Computed values

Q: What does r2SCAN give for a (100)-oriented surface of Zn₄STe₃ in No. 121 (t_film = 14.7 Å)?
A: The EA is 3.57 eV.

Q: What does HSE06 give for ZnRbP in No. 187?
A: The mean atomic volume is 26.6 Å^3/atom.